Calculated properties

DFT-PBEsol predicts that the band of the Si-O stretch of O bonded to Ir and Si (one mode per cell) at the reacting site after the step O-H* + Ir(MeCp)(chd) → O-Ir(chd)* + MeCpH (chd = 1,3-cyclohexadiene) on α-cristobalite SiO2(101) with 4.9 single silanols per nm² (1.6 nm² cell) (remark: such values missed their lab check in r2SCAN+rVV10; the product may have lower forms) has a harmonic vibrational frequency of 934 1/cm.